Calculated properties

Compound, Symmetry, Case, Method, Result
hexagonal ruthenium, #194, "under a constant hydrostatic tension of 2 GPa, in tension along [2-1-10], other stresses relaxed, stress and strain counted from the hydrostatic state", DFT-r2SCAN, strain enthalpy (at 13.8% tensile strain) 238.1 meV/atom; strain enthalpy (at 15% tensile strain) 266.4 meV/atom
cubic gallium arsenide, #216, "under a constant hydrostatic tension of 2 GPa, in tension along [111], other stresses relaxed, stress and strain counted from the hydrostatic state", DFT-r2SCAN, strain enthalpy (at 1% tensile strain) 1.0 meV/atom; strain enthalpy (at 2.5% tensile strain) 5.8 meV/atom; strain enthalpy (at 5% tensile strain) 22.3 meV/atom; strain enthalpy (at 7.5% tensile strain) 47.8 meV/atom; strain enthalpy (at 10% tensile strain) 80.4 meV/atom; strain enthalpy (at 12.5% tensile strain) 117.4 meV/atom
cubic aluminum, #225, "under a constant hydrostatic tension of 2 GPa, in tension along [100], other stresses relaxed, stress and strain counted from the hydrostatic state", DFT-r2SCAN, strain enthalpy (at 15% tensile strain) 82.0 meV/atom; strain enthalpy (at 17.5% tensile strain) 106.7 meV/atom
Ge, Fd-3m, "under a constant hydrostatic pressure of 8 GPa, in shear on (111) along [11-2], other stresses relaxed, stress and strain counted from the hydrostatic state", DFT-r2SCAN, strain enthalpy (at 1.4% shear strain) 0.6 meV/atom; strain enthalpy (at 3.5% shear strain) 3.9 meV/atom; strain enthalpy (at 7% shear strain) 15.0 meV/atom; strain enthalpy (at 10.5% shear strain) 32.0 meV/atom; strain enthalpy (at 14% shear strain) 53.6 meV/atom; strain enthalpy (at 17.5% shear strain) 77.8 meV/atom
AlN, P63mc, "wurtzite structure, under a constant hydrostatic tension of 2 GPa, in shear on (0001) along [1-100], other stresses relaxed, stress and strain counted from the hydrostatic state", DFT-r2SCAN, strain enthalpy (at 1.4% shear strain) 0.8 meV/atom; strain enthalpy (at 3.5% shear strain) 4.9 meV/atom; strain enthalpy (at 7% shear strain) 19.5 meV/atom; strain enthalpy (at 10.5% shear strain) 43.1 meV/atom; strain enthalpy (at 14% shear strain) 74.8 meV/atom; strain enthalpy (at 17.5% shear strain) 113.6 meV/atom
cubic tungsten, #229, "under a constant hydrostatic pressure of 4 GPa, in shear on (112) along [-1-11], other stresses relaxed, stress and strain counted from the hydrostatic state", DFT-r2SCAN, strain enthalpy (at 1.4% shear strain) 1.7 meV/atom; strain enthalpy (at 3.5% shear strain) 10.5 meV/atom; strain enthalpy (at 7% shear strain) 40.6 meV/atom; strain enthalpy (at 10.5% shear strain) 87.4 meV/atom; strain enthalpy (at 14% shear strain) 147.3 meV/atom; strain enthalpy (at 17.5% shear strain) 214.4 meV/atom